DFT results

We ran hybrid DFT (HSE06) on InB4NP4 [R3m] (in the InB4NAs4 lattice) and found that its theoretical minimum direct energy gap is 1.288 eV.

We ran WC on CsLuSe2 [P-3m1] and found that its theoretical minimum direct energy gap is 1.865 eV.